We ran GGA-PBEsol on Be₂Se₅Zn₃ (space group R3m) and found that its average volume per atom is 20.2 Å3/atom.
We ran HSE on AsO₅Ta (space group P4/nmm) (-3.6% axial strain along [110] at fixed cross-section) and found that its calculated VBM–CBM gap is 5.67 eV.
When LuMgZn (space group P-62m) is calculated with HSE, the minimum optical phonon frequency ω_min at the Γ point (imaginary modes negative) is 69.98 cm^-1.
We ran SevenNet-0 (machine-learned potential) on CuIrPt₂ (space group Pmmm) (remark: doubtful: it relaxed to a cell whose proportions differ from the given one's by over 8%) and found that its G_Hill is 41.23 GPa, its E_VRH is 117.0 GPa, its polycrystalline Poisson's ratio ν (Hill average) is 0.418, its longitudinal sound velocity v_l (polycrystalline) is 3.986 km s⁻¹, its transverse elastic wave velocity in the polycrystal is 1.495 km s⁻¹ and its elastic Debye temperature θ_D is 207.0 K.
We ran EAM (force field) on PtTa₅ (space group C2/m) (under biaxial strain of +0.75% in the (100) plane) and found that its minimum optical phonon frequency ω_min at the Γ point (imaginary modes negative) is 68.50 cm^-1.
We ran GGA-PBEsol on L12 PtNi3 (space group Pm-3m) (+1.5% biaxial strain in the (001) plane, other dimensions held) (remark: without LO-TO splitting) and found that its highest phonon wavenumber at q = 0 (without LO–TO splitting) is 248 cm^-1.
We ran HSE on Cl₄Cu₂KTl (space group I222) (remark: doubtful) and found that its calculated VBM–CBM gap is 4.06 eV.
When delta-AuSn is calculated with vdW-DF3-opt1, the DOS near E_F (about ±0.2 eV) is 0.330 states/eV per atom and the avg. Fermi velocity v_F is 11.42 10⁵ m/s.
When B₂GaNP₂ (space group P3m1) is calculated with LDA (remark: doubtful), the conduction-band effective mass is 0.25 mₑ.
When Nb2WTaC4 (space group Cm) is calculated with BLYP, the DOS near E_F (about ±0.2 eV) is 0.691 states/eV per atom.
When Al₂CNOY (space group R-3m) is calculated with MACE-MPA-0 (machine-learned potential), the elastic stiffness c44 is 109.5 GPa, the polycrystalline Poisson's ratio ν (Hill average) is 0.217, the longitudinal sound velocity v_l (polycrystalline) is 8.350 km s⁻¹, the transverse elastic wave velocity in the polycrystal is 5.020 km s⁻¹ and the elastic Debye temperature θ_D is 714.4 K.
We ran r²SCAN on AsGa₄N₃ (space group Pmm2) and found that its average volume per atom is 13.7 Å3/atom.
When barium hexafluorozirconate (BaZrF₆) (space group Fm-3m) is calculated with GGA-PBEsol (remark: without LO-TO splitting), the highest phonon wavenumber at q = 0 (without LO–TO splitting) is 601 cm^-1.
When rubidium iodate (RbIO₃) (space group Pmn2₁) is calculated with PBEsol+D3(BJ), the minimum optical phonon frequency ω_min at the Γ point (imaginary modes negative) is 23.45 cm^-1.
When Ir₂TiY (space group P4/mmm) is calculated with HSE, the average volume per atom is 17.1 Å3/atom.
We ran GGA-PBEsol on PdSi₂Ta₂ (space group Immm) and found that its DOS near E_F (about ±0.4 eV) is 0.311 states/eV per atom and its frequency of the highest optical mode at Γ in the computed cell is 506.5 cm^-1.